With r2SCAN+rVV10, we obtain for a-Ge<sub>0.29</sub>Sn<sub>0.27</sub>In<sub>0.23</sub>Zn<sub>0.21</sub>O<sub>1.68</sub> (remark: a learned potential made the glass) a Cahill-Pohl minimum thermal conductivity at 300 K of 0.92 W/(m K), a Cahill-Pohl minimum thermal conductivity at high temperature of 1.0 W/(m K), a longitudinal speed of sound of 4.97 km/s and a transverse speed of sound of 2.53 km/s.
Calculations on a-Se<sub>0.47</sub>As<sub>0.23</sub>Ag<sub>0.21</sub>Ge<sub>0.09</sub> with r2SCAN+rVV10 (remark: a learned potential made the glass; its conductivities tend to be high) yield a Cahill-Pohl minimum thermal conductivity at 300 K of 0.36 W/(m K), a Cahill-Pohl minimum thermal conductivity at high temperature of 0.36 W/(m K), a longitudinal speed of sound of 2.76 km/s and a transverse speed of sound of 1.41 km/s.
With r2SCAN+rVV10, we obtain for a-Te<sub>0.7</sub>Ga<sub>0.23</sub>Sb<sub>0.07</sub> (remark: a learned potential made the glass; its conductivities tend to be high) a Cahill-Pohl minimum thermal conductivity at 300 K of 0.26 W/(m K), a Cahill-Pohl minimum thermal conductivity at high temperature of 0.27 W/(m K), a longitudinal speed of sound of 2.40 km/s and a transverse speed of sound of 1.32 km/s.
Calculations on a-Nb<sub>0.35</sub>Ti<sub>0.07</sub>Te<sub>0.58</sub>O<sub>2.17</sub> with r2SCAN+rVV10 (remark: a learned potential made the glass) yield a Cahill-Pohl minimum thermal conductivity at 300 K of 0.70 W/(m K), a Cahill-Pohl minimum thermal conductivity at high temperature of 0.75 W/(m K), a longitudinal speed of sound of 3.72 km/s and a transverse speed of sound of 2.17 km/s.
Calculations on amorphous As15Se51Te34 with r2SCAN+rVV10 (remark: a learned potential made the glass; its conductivities tend to be high) yield a Cahill-Pohl minimum thermal conductivity at 300 K of 0.23 W/(m K), a Cahill-Pohl minimum thermal conductivity at high temperature of 0.24 W/(m K), a longitudinal speed of sound of 2.08 km/s and a transverse speed of sound of 1.12 km/s.
With r2SCAN+rVV10, we obtain for amorphous Hf85Si10Al5 oxide (remark: a learned potential made the glass) a Cahill-Pohl minimum thermal conductivity at 300 K of 0.95 W/(m K), a Cahill-Pohl minimum thermal conductivity at high temperature of 1.1 W/(m K), a longitudinal speed of sound of 4.88 km/s and a transverse speed of sound of 2.60 km/s.
Calculations on amorphous zirconium hafnium silicon oxynitride (Zr<sub>0.53</sub>Hf<sub>0.32</sub>Si<sub>0.15</sub>O<sub>1.042</sub>N<sub>0.639</sub>) with r2SCAN+rVV10 (remark: a learned potential made the glass) yield a Cahill-Pohl minimum thermal conductivity at 300 K of 1.0 W/(m K), a Cahill-Pohl minimum thermal conductivity at high temperature of 1.1 W/(m K), a longitudinal speed of sound of 5.40 km/s and a transverse speed of sound of 2.86 km/s.
Calculations on a-Ge11As11Te16Se62 with r2SCAN+rVV10 (remark: a learned potential made the glass; its conductivities tend to be high) yield a Cahill-Pohl minimum thermal conductivity at 300 K of 0.24 W/(m K), a Cahill-Pohl minimum thermal conductivity at high temperature of 0.25 W/(m K), a longitudinal speed of sound of 2.13 km/s and a transverse speed of sound of 1.13 km/s.